Computed values

Q: What does r2SCAN + T-matrix and Boltzmann transport give for Cl at the O position (Cl_O) in wurtzite beryllium oxide (N_defect = 1e20 cm^-3, charge state +1, free-carrier scattering omitted) (remark: this method missed its lab check on dopants that give free carriers; the defect's scattering is probably a little low)?
A: The ⟨τph-def⁻¹⟩ at 3 THz is 0.47 ns⁻¹, the ⟨τph-def⁻¹⟩ at 4 THz is 1.9 ns⁻¹, the ⟨τph-def⁻¹⟩ at 6 THz is 24 ns⁻¹, the ⟨τph-def⁻¹⟩ at 8 THz is 170 ns⁻¹, the ⟨τph-def⁻¹⟩ at 12 THz is 87 ns⁻¹ and the ⟨τph-def⁻¹⟩ at 16 THz is 98 ns⁻¹.

Task: estimate the r2SCAN + T-matrix and Boltzmann transport result for Sn at the P position (Sn_P) in indium phosphide (N_defect = 1e20 cm^-3, charge state -1, free-carrier scattering omitted) (remark: this method missed its lab check on dopants that give free carriers; the defect's scattering is probably a little low).
Answer: ⟨τph-def⁻¹⟩ at 0.5 THz 0.058 ns⁻¹, ⟨τph-def⁻¹⟩ at 1 THz 2.2 ns⁻¹, ⟨τph-def⁻¹⟩ at 1.5 THz 100 ns⁻¹, ⟨τph-def⁻¹⟩ at 2 THz 66 ns⁻¹ and ⟨τph-def⁻¹⟩ at 3 THz 45 ns⁻¹

Task: estimate the r2SCAN + T-matrix and Boltzmann transport result for P at the Ga position (P_Ga) in gallium arsenide (neutral, defect concentration 1 × 10²⁰ cm⁻³) (remark: this method missed its lab check).
Answer: ⟨τph-def⁻¹⟩ at 0.5 THz 0.98 ns⁻¹, ⟨τph-def⁻¹⟩ at 1 THz 39 ns⁻¹, ⟨τph-def⁻¹⟩ at 1.5 THz 290 ns⁻¹, ⟨τph-def⁻¹⟩ at 2 THz 100 ns⁻¹, ⟨τph-def⁻¹⟩ at 3 THz 47 ns⁻¹ and ⟨τph-def⁻¹⟩ at 4 THz 29 ns⁻¹

Q: What does HSE06 (partly with r2SCAN force constants) + T-matrix and Boltzmann transport give for a B interstitial (B_i) in silicon (N_defect = 1e20 cm^-3, charge state +1, free-carrier scattering omitted) (remark: the same calculation in r2SCAN missed its lab check on dopants that give free carriers; from a small supercell, whose images affect the defect strongly)?
A: The ⟨τph-def⁻¹⟩ at 1 THz is 0.017 ns⁻¹, the ⟨τph-def⁻¹⟩ at 1.5 THz is 0.11 ns⁻¹, the ⟨τph-def⁻¹⟩ at 2 THz is 0.43 ns⁻¹, the ⟨τph-def⁻¹⟩ at 3 THz is 5.0 ns⁻¹, the ⟨τph-def⁻¹⟩ at 4 THz is 45 ns⁻¹ and the ⟨τph-def⁻¹⟩ at 6 THz is 140 ns⁻¹.

Task: estimate the PBEsol (partly with r2SCAN force constants) + T-matrix and Boltzmann transport result for Nb at the Ga position (Nb_Ga) in β-gallium(III) oxide in C2/m (octahedral Ga position, defect charge +2, N_defect = 1 x 10^20 cm^-3, carrier scattering of phonons omitted) (remark: the same calculation in r2SCAN missed its lab check on dopants that give free carriers; the defect's scattering is probably a little low; the longest shear waves are probably too slow).
Answer: ⟨τph-def⁻¹⟩ at 1 THz 0.86 ns⁻¹

Q: What does HSE06 (partly with r2SCAN force constants) + T-matrix and Boltzmann transport give for Na on Al's site in wurtzite AlN in P63mc (charge -2, no free-carrier scattering, 1e20 defects/cm³) (remark: the same calculation in r2SCAN missed its lab check on dopants that give free carriers; the defect's scattering is probably a little low)?
A: The ⟨τph-def⁻¹⟩ at 2 THz is 0.52 ns⁻¹, the ⟨τph-def⁻¹⟩ at 3 THz is 3.0 ns⁻¹, the ⟨τph-def⁻¹⟩ at 4 THz is 13 ns⁻¹, the ⟨τph-def⁻¹⟩ at 6 THz is 180 ns⁻¹, the ⟨τph-def⁻¹⟩ at 8 THz is 110 ns⁻¹ and the ⟨τph-def⁻¹⟩ at 12 THz is 110 ns⁻¹.

Task: estimate the r2SCAN + T-matrix and Boltzmann transport result for C at the Si position (C_Si) in beta-silicon nitride (neutral, defect concentration 1 × 10²⁰ cm⁻³) (remark: this method missed its lab check; this method makes the pure crystal's conductivity far too high).
Answer: ⟨τph-def⁻¹⟩ at 2 THz 0.14 ns⁻¹, ⟨τph-def⁻¹⟩ at 3 THz 1.2 ns⁻¹, ⟨τph-def⁻¹⟩ at 4 THz 2.5 ns⁻¹, ⟨τph-def⁻¹⟩ at 6 THz 12 ns⁻¹, ⟨τph-def⁻¹⟩ at 8 THz 39 ns⁻¹ and ⟨τph-def⁻¹⟩ at 12 THz 71 ns⁻¹

Task: estimate the PBEsol (partly with r2SCAN force constants) + T-matrix and Boltzmann transport result for Al on Si's site in zinc-blende GeSi in F-43m (ordered model, charge -1, no free-carrier scattering, 1e20 defects/cm³) (remark: the same calculation in r2SCAN missed its lab check on dopants that give free carriers; the change in the bonds probably reaches beyond the atoms calculated; the real, disordered material conducts heat much less well).
Answer: ⟨τph-def⁻¹⟩ at 0.5 THz 0.0043 ns⁻¹, ⟨τph-def⁻¹⟩ at 1 THz 0.075 ns⁻¹, ⟨τph-def⁻¹⟩ at 1.5 THz 0.51 ns⁻¹, ⟨τph-def⁻¹⟩ at 2 THz 4.6 ns⁻¹, ⟨τph-def⁻¹⟩ at 3 THz 42 ns⁻¹ and ⟨τph-def⁻¹⟩ at 4 THz 25 ns⁻¹

Q: What does r2SCAN + T-matrix and Boltzmann transport give for Ge at the As position (Ge_As) in cubic boron arsenide in F-43m (N_defect = 1e20 cm^-3, charge state -1, free-carrier scattering omitted) (remark: this method missed its lab check on dopants that give free carriers; the change in the bonds probably reaches beyond the atoms calculated)?
A: The ⟨τph-def⁻¹⟩ at 1.5 THz is 0.0032 ns⁻¹, the ⟨τph-def⁻¹⟩ at 2 THz is 0.0095 ns⁻¹, the ⟨τph-def⁻¹⟩ at 3 THz is 0.060 ns⁻¹, the ⟨τph-def⁻¹⟩ at 4 THz is 0.67 ns⁻¹, the ⟨τph-def⁻¹⟩ at 6 THz is 3.8 ns⁻¹ and the ⟨τph-def⁻¹⟩ at 8 THz is 2.9 ns⁻¹.

Task: estimate the PBEsol (partly with r2SCAN force constants) + T-matrix and Boltzmann transport result for P at the Al position (P_Al) in aluminum arsenide (N_defect = 1e20 cm^-3, charge state +2, free-carrier scattering omitted) (remark: the same calculation in r2SCAN missed its lab check on dopants that give free carriers; the defect's scattering is probably a little low).
Answer: ⟨τph-def⁻¹⟩ at 0.5 THz 0.0040 ns⁻¹, ⟨τph-def⁻¹⟩ at 1 THz 0.12 ns⁻¹, ⟨τph-def⁻¹⟩ at 1.5 THz 1.0 ns⁻¹, ⟨τph-def⁻¹⟩ at 2 THz 14 ns⁻¹, ⟨τph-def⁻¹⟩ at 3 THz 56 ns⁻¹ and ⟨τph-def⁻¹⟩ at 4 THz 51 ns⁻¹

Q: What does PBEsol (partly with r2SCAN force constants) + T-matrix and Boltzmann transport give for Mo on B's site in zinc-blende BP in F-43m (charge -1, no free-carrier scattering, 1e20 defects/cm³) (remark: the same calculation in r2SCAN missed its lab check on dopants that give free carriers; from a small supercell, whose images affect the defect strongly)?
A: The ⟨τph-def⁻¹⟩ at 1.5 THz is 0.52 ns⁻¹, the ⟨τph-def⁻¹⟩ at 2 THz is 2.2 ns⁻¹, the ⟨τph-def⁻¹⟩ at 3 THz is 56 ns⁻¹, the ⟨τph-def⁻¹⟩ at 4 THz is 340 ns⁻¹, the ⟨τph-def⁻¹⟩ at 6 THz is 110 ns⁻¹ and the ⟨τph-def⁻¹⟩ at 8 THz is 150 ns⁻¹.

Task: estimate the PBEsol (partly with r2SCAN force constants) + T-matrix and Boltzmann transport result for an Al interstitial (Al_i) in cubic boron nitride in F-43m (N_defect = 1e20 cm^-3, charge state +3, free-carrier scattering omitted) (remark: the same calculation in r2SCAN missed its lab check on dopants that give free carriers; the defect's scattering is probably a little low).
Answer: ⟨τph-def⁻¹⟩ at 3 THz 0.58 ns⁻¹, ⟨τph-def⁻¹⟩ at 4 THz 2.0 ns⁻¹, ⟨τph-def⁻¹⟩ at 6 THz 13 ns⁻¹, ⟨τph-def⁻¹⟩ at 8 THz 79 ns⁻¹, ⟨τph-def⁻¹⟩ at 12 THz 310 ns⁻¹ and ⟨τph-def⁻¹⟩ at 16 THz 300 ns⁻¹

Task: estimate the HSE06 (partly with r2SCAN force constants) + T-matrix and Boltzmann transport result for P on As's site in zinc-blende InAs in F-43m (neutral, 1e20 defects/cm³) (remark: the same calculation in r2SCAN missed its lab check).
Answer: ⟨τph-def⁻¹⟩ at 0.5 THz 0.0092 ns⁻¹, ⟨τph-def⁻¹⟩ at 1 THz 0.21 ns⁻¹, ⟨τph-def⁻¹⟩ at 1.5 THz 3.2 ns⁻¹ and ⟨τph-def⁻¹⟩ at 2 THz 17 ns⁻¹

Task: estimate the HSE06 (partly with r2SCAN force constants) + T-matrix and Boltzmann transport result for a Ni interstitial (Ni_i) in cubic diamond (carbon) (neutral, defect concentration 1 × 10²⁰ cm⁻³) (remark: the same calculation in r2SCAN missed its lab check; from a small supercell, whose images affect the defect strongly; rough, as an atom is too loosely held to be harmonic).
Answer: ⟨τph-def⁻¹⟩ at 4 THz 43 ns⁻¹, ⟨τph-def⁻¹⟩ at 6 THz 310 ns⁻¹, ⟨τph-def⁻¹⟩ at 8 THz 67 ns⁻¹, ⟨τph-def⁻¹⟩ at 12 THz 80 ns⁻¹, ⟨τph-def⁻¹⟩ at 16 THz 160 ns⁻¹ and ⟨τph-def⁻¹⟩ at 24 THz 170 ns⁻¹

Task: estimate the r2SCAN + T-matrix and Boltzmann transport result for Gd on Si's site in 4H-SiC in P63mc (4H polytype, quasi-cubic (k) Si site, charge -1, no free-carrier scattering, 1e20 defects/cm³) (remark: this method missed its lab check on dopants that give free carriers; the defect's scattering is probably a little low).
Answer: ⟨τph-def⁻¹⟩ at 2 THz 7.0 ns⁻¹, ⟨τph-def⁻¹⟩ at 3 THz 960 ns⁻¹, ⟨τph-def⁻¹⟩ at 4 THz 140 ns⁻¹, ⟨τph-def⁻¹⟩ at 6 THz 66 ns⁻¹, ⟨τph-def⁻¹⟩ at 8 THz 89 ns⁻¹ and ⟨τph-def⁻¹⟩ at 12 THz 89 ns⁻¹

Task: estimate the PBEsol (partly with r2SCAN force constants) + T-matrix and Boltzmann transport result for Li at the In position (Li_In) in rhombohedral indium gallium zinc oxide in R3m (ordered cell, defect charge -2, defect density 1e20 cm⁻³, scattering by free carriers not included) (remark: the same calculation in r2SCAN missed its lab check on dopants that give free carriers; the defect's scattering is probably a little low; the real, disordered material conducts heat much less well; rough, as an atom is too loosely held to be harmonic).
Answer: ⟨τph-def⁻¹⟩ at 0.5 THz 0.095 ns⁻¹, ⟨τph-def⁻¹⟩ at 1 THz 1.3 ns⁻¹, ⟨τph-def⁻¹⟩ at 1.5 THz 5.6 ns⁻¹, ⟨τph-def⁻¹⟩ at 2 THz 13 ns⁻¹, ⟨τph-def⁻¹⟩ at 3 THz 60 ns⁻¹ and ⟨τph-def⁻¹⟩ at 4 THz 84 ns⁻¹

Q: What does PBEsol (partly with r2SCAN force constants) + T-matrix and Boltzmann transport give for a vacancy on the P sublattice of gallium phosphide (N_defect = 1e20 cm^-3, charge state +1, free-carrier scattering omitted) (remark: the same calculation in r2SCAN missed its lab check on dopants that give free carriers; the defect's scattering is probably a little low; a lower structure may have been missed; this charge state may not be the stable one; rough, as an atom is too loosely held to be harmonic)?
A: The ⟨τph-def⁻¹⟩ at 0.5 THz is 0.72 ns⁻¹, the ⟨τph-def⁻¹⟩ at 1 THz is 140 ns⁻¹, the ⟨τph-def⁻¹⟩ at 1.5 THz is 54 ns⁻¹, the ⟨τph-def⁻¹⟩ at 2 THz is 30 ns⁻¹ and the ⟨τph-def⁻¹⟩ at 3 THz is 77 ns⁻¹.

Q: What does PBEsol (partly with r2SCAN force constants) + T-matrix and Boltzmann transport give for As at the N position (As_N) in gallium nitride (neutral, defect concentration 1 × 10²⁰ cm⁻³) (remark: the same calculation in r2SCAN missed its lab check)?
A: The ⟨τph-def⁻¹⟩ at 1 THz is 0.092 ns⁻¹, the ⟨τph-def⁻¹⟩ at 1.5 THz is 0.62 ns⁻¹, the ⟨τph-def⁻¹⟩ at 2 THz is 3.2 ns⁻¹, the ⟨τph-def⁻¹⟩ at 3 THz is 110 ns⁻¹, the ⟨τph-def⁻¹⟩ at 4 THz is 65 ns⁻¹ and the ⟨τph-def⁻¹⟩ at 6 THz is 55 ns⁻¹.

Task: estimate the PBEsol (partly with r2SCAN force constants) + T-matrix and Boltzmann transport result for Rh at the In position (Rh_In) in c-indium(III) oxide (S6 site of the In sublattice, no net charge, 1x10^20 defects per cm^3) (remark: the same calculation in r2SCAN missed its lab check).
Answer: ⟨τph-def⁻¹⟩ at 0.5 THz 0.012 ns⁻¹, ⟨τph-def⁻¹⟩ at 1 THz 0.15 ns⁻¹, ⟨τph-def⁻¹⟩ at 1.5 THz 0.68 ns⁻¹, ⟨τph-def⁻¹⟩ at 2 THz 2.2 ns⁻¹, ⟨τph-def⁻¹⟩ at 3 THz 23 ns⁻¹ and ⟨τph-def⁻¹⟩ at 4 THz 34 ns⁻¹

Q: What does r2SCAN + T-matrix and Boltzmann transport give for a F interstitial (F_i) in magnesium oxide (N_defect = 1e20 cm^-3, charge state -1, free-carrier scattering omitted) (remark: this method missed its lab check on dopants that give free carriers; the defect's scattering is probably a little low)?
A: The ⟨τph-def⁻¹⟩ at 2 THz is 540 ns⁻¹, the ⟨τph-def⁻¹⟩ at 3 THz is 600 ns⁻¹, the ⟨τph-def⁻¹⟩ at 4 THz is 480 ns⁻¹, the ⟨τph-def⁻¹⟩ at 6 THz is 330 ns⁻¹, the ⟨τph-def⁻¹⟩ at 8 THz is 160 ns⁻¹ and the ⟨τph-def⁻¹⟩ at 12 THz is 210 ns⁻¹.

Q: What does HSE06 (partly with r2SCAN force constants) + T-matrix and Boltzmann transport give for a vacancy on the Sb sublattice of aluminum antimonide (N_defect = 1e20 cm^-3, charge state +3, free-carrier scattering omitted) (remark: the same calculation in r2SCAN missed its lab check on dopants that give free carriers; the defect's scattering is probably a little low; a lower structure may have been missed; this charge state may not be the stable one)?
A: The ⟨τph-def⁻¹⟩ at 0.5 THz is 0.63 ns⁻¹, the ⟨τph-def⁻¹⟩ at 1 THz is 12 ns⁻¹, the ⟨τph-def⁻¹⟩ at 1.5 THz is 110 ns⁻¹, the ⟨τph-def⁻¹⟩ at 2 THz is 130 ns⁻¹ and the ⟨τph-def⁻¹⟩ at 3 THz is 110 ns⁻¹.

Task: estimate the PBEsol (partly with r2SCAN force constants) + T-matrix and Boltzmann transport result for Hf at the Ge position (Hf_Ge) in rutile germania (neutral, defect concentration 1 × 10²⁰ cm⁻³) (remark: the same calculation in r2SCAN missed its lab check).
Answer: ⟨τph-def⁻¹⟩ at 1.5 THz 22 ns⁻¹, ⟨τph-def⁻¹⟩ at 2 THz 18 ns⁻¹, ⟨τph-def⁻¹⟩ at 3 THz 47 ns⁻¹, ⟨τph-def⁻¹⟩ at 4 THz 110 ns⁻¹, ⟨τph-def⁻¹⟩ at 6 THz 64 ns⁻¹ and ⟨τph-def⁻¹⟩ at 8 THz 70 ns⁻¹

Task: estimate the PBEsol (partly with r2SCAN force constants) + T-matrix and Boltzmann transport result for C at the O position (C_O) in monoclinic hafnia in P21/c (1×10²⁰ defects per cm³ on 3-coordinated O sites, each of charge -2, excluding phonon scattering by free carriers) (remark: the same calculation in r2SCAN missed its lab check on dopants that give free carriers; the defect's scattering is probably a little low; the host's anharmonic force constants fit less well than usual).
Answer: ⟨τph-def⁻¹⟩ at 1.5 THz 4.5 ns⁻¹, ⟨τph-def⁻¹⟩ at 2 THz 28 ns⁻¹, ⟨τph-def⁻¹⟩ at 3 THz 65 ns⁻¹, ⟨τph-def⁻¹⟩ at 4 THz 52 ns⁻¹, ⟨τph-def⁻¹⟩ at 6 THz 75 ns⁻¹ and ⟨τph-def⁻¹⟩ at 8 THz 110 ns⁻¹